Computed values

| crystal | case | functional | remark | result |
|---|---|---|---|---|
| clean (100) surface of TiN | reaction [C6H5S]* + Ru(EtCp)2 → EtCp* + [C6H5S]Ru(EtCp) (Ru(EtCp)2 = bis(ethylcyclopentadienyl)ruthenium) at a full inhibitor layer of benzenethiol (bound by PhSH → C6H5S* + ½ H2; 2.8 per nm²), less one molecule per cell,, 1.78 nm² periodic slab, gas held at 10 Pa | transition-state theory on rev-vdW-DF2//r2SCAN+rVV10 | not checked against measurements; a lower path may exist; from a constrained structure, not a true saddle; its electronic state is in doubt; with estimated vibrations | Arrhenius activation energy of the reaction from the adsorbed state (250 °C) 2.88 eV; log10 of the rate constant of the reaction from the adsorbed state in s⁻¹ (250 °C) -14.2 |
| clean Mo(110) surface | reaction [C4H10O3P]* + Mo(CO)6 → [C4H10O3P]Mo(CO)5* + CO at a full inhibitor layer of butylphosphonic acid (bound by BuPO3H2 → PC4H10O3* + ½ H2; 5.9 per nm²), 1.54 nm² periodic slab, gas held at 10 Pa | transition-state theory on rev-vdW-DF2//r2SCAN+rVV10 | not checked against measurements; from a constrained structure, not a true saddle; its electronic state is in doubt; with estimated vibrations | Arrhenius activation energy of the reaction from the adsorbed state (250 °C) 6.16 eV; log10 of the rate constant of the reaction from the adsorbed state in s⁻¹ (250 °C) -50.4 |
| amorphous TiO₂ with 4.1 OH/nm² | reaction C2H3O2* + H2 → AcOH + H* at a full inhibitor layer of acetic acid (bound by AcOH + OH* → C2H3O2* + H2O; 4.1 per nm²), 1.46 nm² periodic slab, gas held at 10 Pa | transition-state theory on r2SCAN+rVV10 | this method missed its lab check on layers' densities and losses; a higher saddle may lie on the way; one patch of a glass that a learned potential made | Arrhenius activation energy of the reaction from the adsorbed state (250 °C) 1.70 eV; log10 of the prefactor of the reaction from the adsorbed state in s⁻¹ (250 °C) 11.4; log10 of the rate constant of the reaction from the adsorbed state in s⁻¹ (250 °C) -4.9; log10 of the reverse rate constant in s⁻¹ (250 °C) 10.1; log10 of the reaction probability per collision (250 °C) -20.0 |
| amorphous Al2O3 with 7.2 OH per nm² | reaction OH* + nPrCOOH → C4H7O2* + H2O (nPrCOOH = butanoic acid), 1.11 nm² cell, gas at 10 Pa | transition-state theory on ωB97M-V//r2SCAN+rVV10 | r2SCAN+rVV10 missed its lab check on sticking probabilities; one patch of a glass that a learned potential made; the slab has a lower form; with estimated vibrations | Arrhenius activation energy of the reaction from the adsorbed state (250 °C) 0.52 eV; log10 of the rate constant of the reaction from the adsorbed state in s⁻¹ (250 °C) 7.8; log10 of the reverse rate constant in s⁻¹ (250 °C) 11.7; log10 of the reaction probability per collision (250 °C) 0.0 |
| methylated amorphous SiO₂ as a model for SiOCH, with 2.8 Si–CH₃ nm⁻² and 1.4 OH nm⁻² | reaction O-H* + SiH2I2 → O-SiH2I* + HI, 1.45 nm² periodic slab, gas held at 10 Pa | transition-state theory on rev-vdW-DF2//r2SCAN+rVV10 | this method missed its lab check on sticking probabilities; one patch of a glass that a learned potential made; the slab may have a lower form | Arrhenius activation energy of the reaction from the adsorbed state (250 °C) 0.88 eV; log10 of the rate constant of the reaction from the adsorbed state in s⁻¹ (250 °C) 2.7; log10 of the reverse rate constant in s⁻¹ (250 °C) 0.8; log10 of the reaction probability per collision (250 °C) -10.0 |
| amorphous HfO₂ with 6.7 OH/nm² | reaction CH3O3S* + H2O → MeSO3H + OH* at a full inhibitor layer of methanesulfonic acid (bound by MeSO3H + OH* → CH3SO3* + H2O; 4.2 per nm²), 1.19 nm² periodic slab, gas held at 10 Pa | transition-state theory on r2SCAN+rVV10 | this method missed its lab check on layers' densities and losses; a higher saddle may lie on the way; an upper limit; one patch of a glass that a learned potential made | Arrhenius activation energy of the reaction from the adsorbed state (250 °C) 2.55 eV; log10 of the prefactor of the reaction from the adsorbed state in s⁻¹ (250 °C) 13.2; log10 of the rate constant of the reaction from the adsorbed state in s⁻¹ (250 °C) -11.4; log10 of the reaction probability per collision (250 °C) -19.3 |
| amorphous Si₃N₄ with surface densities of 4.3 NH₂ and 4.3 NH per nm² | reaction [C2H3O2]* + Ru(tmm)(CO)3 → [C2H3O2]Ru(tmm)(CO)2* + CO (Ru(tmm)(CO)3 = tricarbonyl(trimethylenemethane)ruthenium) at a full inhibitor layer of acetic acid (bound by AcOH + NH2* → C2H3O2* + NH3; 4.3 per nm²), 1.16 nm² periodic slab, gas held at 10 Pa | transition-state theory on HSE06-D3(BJ)//r2SCAN+rVV10 | not checked against measurements; an unconfirmed saddle; its edge-sharing tetrahedra may be unusually reactive; one patch of a glass that a learned potential made; the slab has a lower form; with estimated vibrations | Arrhenius activation energy of the reaction from the adsorbed state (250 °C) 2.00 eV; log10 of the rate constant of the reaction from the adsorbed state in s⁻¹ (250 °C) -5.8; log10 of the reverse rate constant in s⁻¹ (250 °C) 7.6; log10 of the reaction probability per collision (250 °C) -17.9 |
| clean W(110) surface | reaction Hf(NMe2)4 → C8H23HfN4* + H* (by C-H scission; Hf(NMe2)4 = tetrakis(dimethylamido)hafnium) at a full inhibitor layer of aniline (bound by aniline → C6H6N* + ½ H2; 2.0 per nm²), 1.48 nm² periodic slab, gas held at 10 Pa | transition-state theory on rev-vdW-DF2//r2SCAN+rVV10 | not checked against measurements; its electronic state is in doubt; with estimated vibrations | Arrhenius activation energy of the reaction from the adsorbed state (250 °C) 0.37 eV; log10 of the rate constant of the reaction from the adsorbed state in s⁻¹ (250 °C) 4.9 |
| clean Cu(111) surface | reaction [C4H9S]* + AlMe2(OiPr) → Me* + [C4H9S]AlMe(OiPr) (AlMe2(OiPr) = isopropoxodimethylaluminium) at a full inhibitor layer of butanethiol (bound by BuSH → C4H9S* + ½ H2; 6.1 per nm²), less one molecule per cell,, 1.48 nm² periodic slab, gas held at 10 Pa | transition-state theory on rev-vdW-DF2//r2SCAN+rVV10 | not checked against measurements; an unconfirmed saddle; with estimated vibrations | Arrhenius activation energy of the reaction from the adsorbed state (250 °C) 0.99 eV; log10 of the rate constant of the reaction from the adsorbed state in s⁻¹ (250 °C) 3.5; log10 of the reverse rate constant in s⁻¹ (250 °C) 11.4; log10 of the reaction probability per collision (250 °C) -9.7 |
| clean Ru(0001) surface | reaction HfCp(NMe2)3 → C11H22HfN3* + H* (by C-H scission; HfCp(NMe2)3 = (cyclopentadienyl)tris(dimethylamido)hafnium) at a full inhibitor layer of isopropanol (bound by iPrOH → C3H7O* + ½ H2; 3.8 per nm²), 1.57 nm² periodic slab, gas held at 10 Pa | transition-state theory on rev-vdW-DF2//r2SCAN+rVV10 | not checked against measurements; the inhibitors move aside, over an unknown barrier; with estimated vibrations | Arrhenius activation energy of the reaction from the adsorbed state (250 °C) 1.15 eV; log10 of the rate constant of the reaction from the adsorbed state in s⁻¹ (250 °C) -2.8; log10 of the reverse rate constant in s⁻¹ (250 °C) 6.7; log10 of the reaction probability per collision (250 °C) -17.7 |
| bare C54-TiSi₂(001) slab | reaction [C4H7O]* + Ru(tmm)(CO)3 → [C4H7O]Ru(tmm)(CO)2* + CO (Ru(tmm)(CO)3 = tricarbonyl(trimethylenemethane)ruthenium) at a full inhibitor layer of butanal (bound by butanal → C4H7O* + H*; 3.8 per nm²), 1.57 nm² periodic slab, gas held at 10 Pa | transition-state theory on r2SCAN+rVV10 | not checked against measurements; from a constrained structure, not a true saddle; the constraint may raise the top; the slab has a lower form; with estimated vibrations | Arrhenius activation energy of the reaction from the adsorbed state (250 °C) 2.36 eV; log10 of the prefactor of the reaction from the adsorbed state in s⁻¹ (250 °C) 11.4; log10 of the rate constant of the reaction from the adsorbed state in s⁻¹ (250 °C) -11.3; log10 of the reverse rate constant in s⁻¹ (250 °C) -3.4; log10 of the reaction probability per collision (250 °C) -23.6 |
| hydroxylated monoclinic ZrO2(-111), with 4.5 bridging OH per nm² | reaction O-H* + Ru(tmm)(CO)3 → O-Ru(CO)3(tmm·H)* (Ru(tmm)(CO)3 = tricarbonyl(trimethylenemethane)ruthenium) at a full inhibitor layer of bis(dimethylamino)dimethylsilane (bound by SiMe2(NMe2)2 + H* → SiC4H12N* + C2H7N; 2.3 per nm²), 1.33 nm² cell, gas at 10 Pa | transition-state theory on ωB97M-V//r2SCAN+rVV10 | not checked against measurements; from a constrained structure, not a true saddle; other bonds change too; the reference layer relaxed to a lower form; with estimated vibrations | Arrhenius activation energy of the reaction from the adsorbed state (250 °C) 4.58 eV; log10 of the rate constant of the reaction from the adsorbed state in s⁻¹ (250 °C) -30.9; log10 of the reaction probability per collision (250 °C) -45.5 |
| H-passivated Si(100)-2×1 with each dimer atom bonded to one H | reaction SiH3Me → SiH2Me* + H* (opening one of the surface's Si-Si bonds; SiH3Me = methylsilane), 1.18 nm² periodic slab, gas held at 10 Pa | transition-state theory on ωB97M-V//r2SCAN+rVV10 | r2SCAN+rVV10 missed its lab check on sticking probabilities | Arrhenius activation energy of the reaction from the adsorbed state (250 °C) 2.33 eV; log10 of the rate constant of the reaction from the adsorbed state in s⁻¹ (250 °C) -9.5; log10 of the reverse rate constant in s⁻¹ (250 °C) -9.0; log10 of the reaction probability per collision (250 °C) -22.4 |
| amorphous Si₂N₂O surface terminated with 1.7 NH₂, 3.4 OH and 3.4 NH groups per nm² | reaction O-H* + SiH3Me → O-SiH2Me* + H2 (SiH3Me = methylsilane), 1.18 nm² periodic slab, gas held at 10 Pa | transition-state theory on HSE06-D3(BJ)//r2SCAN+rVV10 | r2SCAN+rVV10 missed its lab check on sticking probabilities; its edge-sharing tetrahedra may be unusually reactive; one patch of a glass that a learned potential made; the slab has a lower form | Arrhenius activation energy of the reaction from the adsorbed state (250 °C) 1.27 eV; log10 of the rate constant of the reaction from the adsorbed state in s⁻¹ (250 °C) -0.9; log10 of the reverse rate constant in s⁻¹ (250 °C) -7.2; log10 of the reaction probability per collision (250 °C) -12.4 |
| Cu2O(100) with 5.6 bridging OH per nm² (a model of copper's native oxide) | reaction Ru(EtCp)2 → C14H17Ru* + H* (by C-H scission, and then H2O leaves to the gas; Ru(EtCp)2 = bis(ethylcyclopentadienyl)ruthenium) at a full inhibitor layer of (dimethylamino)trimethylsilane (bound by SiMe3(NMe2) + H* → SiC3H9* + C2H7N; 2.8 per nm²), less one molecule per cell,, 1.43 nm² cell, gas at 10 Pa | transition-state theory on r2SCAN+rVV10 | not checked against measurements; from a constrained structure, not a true saddle; the highest top is that of the by-product's leaving; the true top may be higher; with estimated vibrations | Arrhenius activation energy of the reaction from the adsorbed state (250 °C) 1.60 eV; log10 of the prefactor of the reaction from the adsorbed state in s⁻¹ (250 °C) 12.9; log10 of the rate constant of the reaction from the adsorbed state in s⁻¹ (250 °C) -2.5; log10 of the reaction probability per collision (250 °C) -13.5 |
| bare Ge(100), with buckled dimers (p(2×2)) | reaction PH3 → PH2* + H*, 1.28 nm² cell, gas at 10 Pa | transition-state theory on optB88-vdW//r2SCAN+rVV10 | r2SCAN+rVV10 missed its lab check on sticking probabilities; a lower path may exist | Arrhenius activation energy of the reaction from the adsorbed state (250 °C) 0.58 eV; log10 of the rate constant of the reaction from the adsorbed state in s⁻¹ (250 °C) 6.7; log10 of the reverse rate constant in s⁻¹ (250 °C) 4.3; log10 of the forward rate per site in s⁻¹, ignoring the reverse reaction (250 °C) 3.0 |
| clean Co(0001) surface | reaction Hf(NMe2)4 → C8H23HfN4* + H* (by C-H scission; Hf(NMe2)4 = tetrakis(dimethylamido)hafnium) at a full inhibitor layer of acetic acid (bound by AcOH → C2H3O2* + ½ H2; 6.8 per nm²), less one molecule per cell,, 1.47 nm² periodic slab, gas held at 10 Pa | transition-state theory on r2SCAN+rVV10 | not checked against measurements; an unconfirmed saddle; with estimated vibrations | Arrhenius activation energy of the reaction from the adsorbed state (250 °C) 1.32 eV; log10 of the prefactor of the reaction from the adsorbed state in s⁻¹ (250 °C) 9.9; log10 of the rate constant of the reaction from the adsorbed state in s⁻¹ (250 °C) -2.8; log10 of the reaction probability per collision (250 °C) -17.1 |
| model native oxide of Mo: a-MoO₃, 4.1 OH nm⁻² | reaction O-H* + MoO2Cl2 → O-MoO2Cl* + HCl at a full inhibitor layer of aniline (bound by aniline + OH* → C6H6N* + H2O; 2.7 per nm²), less one molecule per cell,, 1.46 nm² periodic slab, gas held at 10 Pa | transition-state theory on r2SCAN+rVV10 | not checked against measurements; a structure isn't fully relaxed; from a constrained structure, not a true saddle; one patch of a glass that a learned potential made; with estimated vibrations | Arrhenius activation energy of the reaction from the adsorbed state (400 °C) 0.93 eV; log10 of the prefactor of the reaction from the adsorbed state in s⁻¹ (400 °C) 13.2; log10 of the rate constant of the reaction from the adsorbed state in s⁻¹ (400 °C) 6.2; log10 of the reverse rate constant in s⁻¹ (400 °C) 9.6 |
| amorphous RuO₂ film on Ru(0001) bearing 3.8 OH/nm² (model of the native oxide on Ru) | reaction O-[C4H12NSi]* + MoCl5 → O-MoCl4* + [C4H12NSi]Cl* at a full inhibitor layer of bis(dimethylamino)dimethylsilane (bound by SiMe2(NMe2)2 + H* → SiC4H12N* + C2H7N; 1.9 per nm²), less one molecule per cell,, 1.57 nm² periodic slab, gas held at 10 Pa | transition-state theory on optB88-vdW//r2SCAN+rVV10 | not checked against measurements; a lower path may exist; from a constrained structure, not a true saddle; its electronic state is in doubt; one patch of a glass that a learned potential made; with estimated vibrations | Arrhenius activation energy of the reaction from the adsorbed state (400 °C) 5.22 eV; log10 of the rate constant of the reaction from the adsorbed state in s⁻¹ (400 °C) -25.8; log10 of the reaction probability per collision (400 °C) -23.0 |
| amorphous Ta₂O₅ with 4.7 OH/nm² | reaction [C4H9O3P]H* + HfCl4 → [C4H9O3P]HfCl3* + HCl at a full inhibitor layer of butylphosphonic acid (bound by BuPO3H2 + OH* → PC4H10O3* + H2O; 4.7 per nm²), 1.27 nm² periodic slab, gas held at 10 Pa | transition-state theory on HSE06-D3(BJ)//r2SCAN+rVV10 | not checked against measurements; one patch of a glass that a learned potential made; the slab has a lower form; with estimated vibrations | Arrhenius activation energy of the reaction from the adsorbed state (250 °C) 0.88 eV; log10 of the rate constant of the reaction from the adsorbed state in s⁻¹ (250 °C) 2.9; log10 of the reaction probability per collision (250 °C) -9.0 |